Simulation summary

Ag1 Cu1 O4 Y2 [P-6m2], n-type conduction; HSE06 + SOC; absolute Seebeck coefficient S(T = 900 K) at doping level N = 1e+18 cm⁻³ -676 uV/K; absolute Seebeck coefficient S(T = 900 K) at doping level N = 1e+19 cm⁻³ -478 uV/K; absolute Seebeck coefficient S(T = 900 K) at doping level N = 1e+20 cm⁻³ -288 uV/K; absolute Seebeck coefficient S(T = 900 K) at doping level N = 1e+21 cm⁻³ -144 uV/K
A15 V3Pt [Pm-3n], Pt 4f core-level photoemission, reference: platinum, in space group 225; r²SCAN; binding energy relative to the Fermi level 72.60 eV; BE shift 1.53 eV; initial-state contribution to the binding energy shift 1.11 eV; screening contribution to ΔEB 0.42 eV
F1 In1 S4 Sb2 [C2/m]; r²SCAN + SOC; undoped conductivity σ divided by scattering time τ at 900 K 0.0011 ×10¹⁸ per Ω m s
NaTaN2 [R-3m], electrons; HSE06 + SOC; (PF/τ)_max (300 K) 15 ×10¹⁰ W/(m K² s); (PF/τ)_max (600 K) 44 ×10¹⁰ W/(m K² s); (PF/τ)_max (900 K) 82 ×10¹⁰ W/(m K² s)
Ni2 O8 Sr1 V2 [I41cd], T/K = 300; r²SCAN+U; cubic force at classical thermal amplitudes (% of harmonic) 15; four-phonon scattering as a percentage of all scattering of heat-carrying phonons 9; percentage contribution of tunneling to thermal conductivity 31
MnFeGaO4 [Imma]; r²SCAN+U; first moment of the normalized manganese partial phonon density of states 212 cm-1; first moment of the normalized iron partial phonon density of states 246 cm-1; first moment of the normalized gallium partial phonon density of states 226 cm-1; first moment of the normalized oxygen partial phonon density of states 443 cm-1
Cu4 Si1 [I4/m]; r²SCAN; Drude plasma energy 7.5 eV; ⟨v_F²⟩^(1/2) 0.98 ×10⁶ m/s; electron–phonon coupling-weighted log-average phonon energy ħω_log 19 meV; ħω̄_2 23 meV; Eliashberg function moment 2∫ω α²F(ω) dω 140 meV²; energy below which phonons contribute 50% of the EPC constant λ 19 meV
ordered MgSe0.5S0.5 [R-3m]; r²SCAN; mh* (Fröhlich model) 0.90 m₀; electron effective mass in the Fröhlich model 0.33 m₀
alpha-BiB3O6 [C2]; r²SCAN; elastic constant C44 14.0 GPa; elastic constant C55 79.8 GPa; elastic constant C66 72.6 GPa; elastic constant C15 -61.3 GPa; elastic constant C25 9.7 GPa; elastic constant C35 -59.9 GPa
Ca3FeRhO6 [R-3c]; r²SCAN+U; r.m.s. amplitude of thermal vibration of Ca along the c-axis at T = 298 K 0.081 Å; square root of the mean-square displacement (MSD) of Ca along an axis normal to c at 298 K 0.076 Å; r.m.s. amplitude of thermal vibration of Fe along the c-axis at T = 298 K 0.064 Å; square root of the mean-square displacement (MSD) of Fe along an axis normal to c at 298 K 0.069 Å; r.m.s. amplitude of thermal vibration of Rh along the c-axis at T = 298 K 0.052 Å; square root of the mean-square displacement (MSD) of Rh along an axis normal to c at 298 K 0.056 Å
Al1 Bi2 Cr1 O6 [R3]; r²SCAN+U; rms atomic displacement of bismuth per Cartesian direction at 298 K 0.076 Å; rms atomic displacement of aluminum per Cartesian direction at 298 K 0.064 Å; rms atomic displacement of chromium per Cartesian direction at 298 K 0.058 Å; rms atomic displacement of oxygen per Cartesian direction at 298 K 0.079 Å
O8 Ru1 Sr4 Ti1 [Cmmm]; r²SCAN; heat of formation -2.86 eV per atom